DFT results

Formula & System & Theory & Remark & Activation barrier from the separately adsorbed reactants [eV] \\
\hline
reaction Mo(Cp)* + O* → Mo* + cyclo[CH(O)CHCHCHCH]* on Mo(321) & - & optB88-vdW//rev-vdW-DF2 & the same calculation in rev-vdW-DF2 missed its lab check; only an estimate, as no saddle converged & 2.25 \\
reaction Rh(hfac)(CO)2* + H* → Rh(CO)2* + Hhfac* on Rh(111) & Hhfac: hexafluoroacetylacetone (enol), hfac: hexafluoroacetylacetonate & optB88-vdW//rev-vdW-DF2 & the same calculation in rev-vdW-DF2 missed its lab check; the saddle is only one stage's, and another may be higher; DFT didn't follow the whole path & 1.23 \\
Langmuir–Hinshelwood step cyclo[CCCH$_{2}$CH$_{2}$CCHCH$_{2}$CH](a) + O(a) → cyclo[CCCH$_{2}$CH$_{2}$CCCH$_{2}$CH](a) + OH(a) over Ru(0001) & - & rev-vdW-DF2 & this method missed its lab check & 1.36 \\
reaction Ir(acac)(CO)2* + O* → Ir(acac)(CO)* + CO2* on Ir(211) & acac: acetylacetonate & RPBE//rev-vdW-DF2 & only an estimate, as no saddle converged & 1.97 \\
Ta(CH$_{3}$O)$_{3}$N* + H* → Ta(CH$_{3}$O)$_{2}$N* + CH$_{3}$OH* on the N-terminated ε-TaN(10$\bar{1}$1) surface & - & rev-vdW-DF2 & this method missed its lab check; the saddle is only one stage's, and another may be higher; DFT didn't follow the whole path & 2.11 \\
Langmuir–Hinshelwood step NH$_{3}$* + F* → NH$_{2}$* + HF* on the Ni-terminated (100) face of δ-Ni$_{2}$Si (lattice parameters b < a < c) & - & RPBE//rev-vdW-DF2 & - & 1.22 \\
elementary step CH$_{3}$CH(CH$_{3}$)NCHCNC(CH$_{2}$)CH$_{2}$* + O* → CH$_{3}$CH(CH$_{2}$)NCHCNC(CH$_{2}$)CH$_{2}$* + OH* on Ni(111) & - & optB88-vdW//rev-vdW-DF2 & the same calculation in rev-vdW-DF2 missed its lab check & 1.55 \\
reaction CoCp2* + O* → Co(cyclo[CCHCHCHCH])(Cp)* + OH* on Co(0001) & - & optB88-vdW//rev-vdW-DF2 & the same calculation in rev-vdW-DF2 missed its lab check & 0.90 \\
Mo(NH$_{2}$)Br* + H* → Mo(NH$_{2}$)* + HBr* on the Mo/N-terminated β-Mo$_{2}$N(001) surface & - & r2SCAN+rVV10//rev-vdW-DF2 & the same calculation in rev-vdW-DF2 missed its lab check; the program warned about an electronic state; the saddle is only one stage's, and another may be higher; DFT didn't follow the whole path & 2.91 \\
the reaction HCOOH* + F* → HCOO* + HF* on W(110) & - & r2SCAN+rVV10//rev-vdW-DF2 & the same calculation in rev-vdW-DF2 missed its lab check; the top lies below the separated reactants or products & 0.35 \\
the reaction Cu(hfac)(vtms)* + H* → Cu(vtms)* + Hhfac* on Al-terminated θ-CuAl2(001) & Hhfac: hexafluoroacetylacetone (enol), hfac: hexafluoroacetylacetonate, vtms: vinyltrimethylsilane, SiC5H12 & RPBE//rev-vdW-DF2 & only an estimate, as no saddle converged & 0.98 \\
the reaction dmap* + H2O* → Hdmap* + OH* on Cu(111) & Hdmap: 1-dimethylamino-2-propanol, dmap: 1-dimethylamino-2-propoxide & r2SCAN+rVV10//rev-vdW-DF2 & the same calculation in rev-vdW-DF2 missed its lab check; the top lies below the separated reactants or products & 0.34 \\
H* + MoCl$_{4}$* → HCl* + MoCl$_{3}$* on Si-terminated tetragonal MoSi$_{2}$(112) & - & rev-vdW-DF2 & this method missed its lab check; the barrier may be too low, as DFT didn't follow the whole path & 1.43 \\
reaction Ti(N(CH3)2)2N* + H* → Ti(N(CH3)2)N* + HN(CH3)2* on N/Ti-terminated TiN(100) & - & RPBE//rev-vdW-DF2 & the saddle is only one stage's, and another may be higher; DFT didn't follow the whole path & 1.17 \\
reaction WBr5* + SiH3* → WBr4* + SiH3Br* on the Si-terminated tetragonal WSi2(112) surface & - & r2SCAN+rVV10//rev-vdW-DF2 & the same calculation in rev-vdW-DF2 missed its lab check; further bonds break past the saddle; the top lies below the separated reactants or products & 0.09 \\
reaction Ir(C2H4)2(Cp)* + H* → Ir(C2H4)2* + CpH* on Si-terminated IrSi(011) (axes b < a < c) & - & RPBE//rev-vdW-DF2 & an adsorbed state has a lower form, perhaps behind a barrier; the path may rise further; only an estimate, as no saddle converged & 1.34 \\